{"compound": "rhombohedral In2Au2Ni3", "space_group": "R-3m", "system": "(0001) surface, 6.7 Å thick film", "method": "MACE-MPA-0 (machine-learned potential)", "E_surf [J m-2]": 1.05}
{"compound": "trigonal SnPd6La2", "space_group": "P-3m1", "system": "(10-11) surface, 7.7 Å thick film", "method": "r2SCAN", "E_surf [J m-2]": 1.10}
{"compound": "rhombohedral AlGa2BAs4", "space_group": "R3m", "system": "(11-20) surface, 3.9 Å thick film", "method": "LDA", "remark": "doubtful: it includes the strain energy of another functional's geometry", "E_surf [J m-2]": 0.60}
{"compound": "tetragonal MnCrVTi", "space_group": "P4mm", "system": "(110) surface, 10.2 Å thick film", "method": "r2SCAN", "remark": "doubtful: the cells may be in different spin or electronic states, so their differences needn't come from the stated change", "E_surf [J m-2]": 2.94}
{"compound": "hexagonal NiCaSi2", "space_group": "P6_3/mmc", "system": "(11-20) surface, 9.6 Å thick film", "method": "LDA", "remark": "doubtful: it includes the strain energy of another functional's geometry", "E_surf [J m-2]": 1.36}
{"compound": "tetragonal Ga2Ir2La", "space_group": "P4/nmm", "system": "(100) surface, 6.4 Å thick film", "method": "MS-PBEl", "remark": "doubtful: it includes the strain energy of another functional's geometry", "E_surf [J m-2]": 1.47}
{"compound": "monoclinic Sc4STe5", "space_group": "C2/m", "system": "(100) surface, 8.4 Å thick film", "method": "r2SCAN", "E_surf [J m-2]": 0.24}
{"compound": "orthorhombic In2AsSb", "space_group": "Pmc2_1", "system": "(110) surface, 7.7 Å thick film", "method": "TM", "remark": "doubtful: it includes the strain energy of another functional's geometry", "E_surf [J m-2]": 0.42}
{"compound": "tetragonal GaZn2Ca3", "space_group": "P4/mmm", "system": "(110) surface, 5.1 Å thick film", "method": "PBEsol", "E_surf [J m-2]": 0.70}
{"compound": "tetragonal Zn2NbMg", "space_group": "P4/mmm", "system": "(110) surface, 8.3 Å thick film", "method": "r2SCAN+rVV10", "remark": "doubtful: it includes the strain energy of another functional's geometry", "E_surf [J m-2]": 1.60}
{"compound": "SrAgGe3", "space_group": "I4mm", "system": "(100) surface, 4.5 Å film", "method": "PBEsol+D3(BJ)", "remark": "doubtful: it includes the strain energy of another functional's geometry", "E_surf [J m-2]": 1.02}
{"compound": "tetragonal SnIn2Au4Sb", "space_group": "I4/mmm", "system": "(100) surface, 5.6 Å thick film", "method": "r2SCAN", "E_surf [J m-2]": 0.47}